First-principles data

When Ag2Au5Mn (I4/mmm) is calculated with r2SCAN meta-GGA, the nearest neighbours (Au–Au) is 2.87 Å, the nearest neighbours (Mn–Au) is 2.87 Å and the nearest neighbours (Ag–Ag) is 2.89 Å.